At the PBEsol level, RhCo (space group P3m1) (P3m1 order with 38% unlike pairs) shows a cell volume per atom of 12.2 Å³ per atom.
At the LDA level, K2TeCl6 (space group Fm-3m) (on the lattice of Tl2TeCl6) shows a calculated smallest valence-to-conduction band gap at the same k-point of 2.496 eV.
According to BLYP, GaC (space group P6_3/mmc) (remark: doubtful) has an average vF of 6.588 10⁵ m/s.
According to rSCAN, TiVSiGe (space group Pmm2) has a cell volume per atom of 14.5 Å³ per atom.
According to PBEsol, PbF2 (space group Fm-3m) has a min. optical phonon freq. at Γ (imag. as negative) of 108.9 cm^-1, a relative permittivity εr (electronic contribution, averaged over directions) of 3.397, a n∞ (orientational average) of 1.843 and a linear birefringence (e-ray index minus o-ray index) of 0.000. Measurements on it find an electronic permittivity of 2.9 (fluorite, approximate value) and a refractive index of 1.7649 (cubic, single crystal, at 600 nm).
According to PBE, Ba4PbTi5O15 (space group P4/mmm) (-0.5% uniaxial strain along [110]) has a cell volume per atom of 12.9 Å³ per atom.
According to PBE, naquite (FeSi) has a cell volume per atom of 11.0 Å³ per atom.
According to r2SCAN, spinel CdCr2Se4 (-1% uniaxial strain along [111]) has a largest on-site spin moment of 3.173 μB.